Crystal  Symmetry  System  Functional  Formation energy [eV]
orthorhombic Ca3LaMn2O8  Amm2  neutral vacant O site, O-rich  DFT-r2SCAN  4.09
Sr2Hf7O16  R-3  neutral O vacancy, O-rich  DFT-r2SCAN  6.43
hexagonal LaMg3Ag2  P6/mmm  neutral vacant Mg site, Mg-rich  DFT-r2SCAN  1.15
monoclinic Cu2CdSiTeSe3  Cm  neutral vacant Te site, Te-rich  DFT-r2SCAN  2.14
triclinic In5SnSb3Te  P1  neutral vacant In site, In-rich  r2SCAN+rVV10  1.97
α-GeTe  R3m  neutral Te vacancy, Te-rich  r2SCAN+rVV10  2.15
orthorhombic HfGeTe3  Pnma  neutral vacant Te site, Te-rich  r2SCAN+rVV10  2.27
hexagonal Ca2Au6Ge3  P-62m  neutral vacant Ca site, Ca-rich  DFT-r2SCAN  3.23
cubic Zr4Pt2N  Fd-3m  neutral vacant N site, N-rich  DFT-r2SCAN  4.42
orthorhombic LaFe2AsN  Cmcm  neutral vacant N site, N-rich  DFT-r2SCAN  3.09
tetragonal RuGe4  I4/mcm  neutral vacant Ru site, Ru-rich  DFT-r2SCAN  2.44
tetragonal K2HgGeTe4  I-42m  neutral vacant Te site, Te-rich  r2SCAN+rVV10  1.29
cubic YBi12O20  I23  neutral vacant O site, O-rich  DFT-r2SCAN  -0.45
tetragonal Ni2PtGa  P4/mmm  neutral vacant Ni site, Ni-rich  DFT-r2SCAN  1.24
monoclinic Ca2Au9Zn3  C2/c  neutral vacant Zn site, Zn-rich  DFT-r2SCAN  1.14
cubic KMgBO3  P2_13  neutral vacant B site, B-rich  DFT-r2SCAN  9.29
orthorhombic CuAlTeSe  I2_12_12_1  neutral vacant Te site, Te-rich  r2SCAN+rVV10  2.84
monoclinic BiSe2  C2/m  neutral vacant Bi site, Bi-rich  r2SCAN+rVV10  2.36
rhombohedral InAsSe3  R3m  neutral vacant Se site, Se-rich  HSE06+D3  1.36
orthorhombic BiTi8O7  Cmmm  neutral vacant O site, O-rich  DFT-r2SCAN  5.82
AgPtAsS2  Cmc21  neutral S vacancy, S-rich  DFT-r2SCAN  1.56
monoclinic La3Nb8O24  C2/m  neutral vacant O site, O-rich  DFT-r2SCAN  4.57
orthorhombic Ba2PtAu  Amm2  neutral vacant Au site, Au-rich  DFT-r2SCAN  1.47
tetragonal AgCuGa2Se4  I-4  neutral vacant Cu site, Cu-rich  DFT-r2SCAN  0.31